NbVS4Br4 in C2 by r2SCAN+rVV10 -> static dielectric constant ε_0 7.1
KVMoO6 in Cm by DFT (r2SCAN) -> ε_∞ 3.77
HgTiO2 in Pmmn by r2SCAN+rVV10 -> formation energy per atom -2.44 eV per atom
C-type Lu2Si2O7 by hybrid DFT (HSE06) -> formation energy per atom -3.35 eV per atom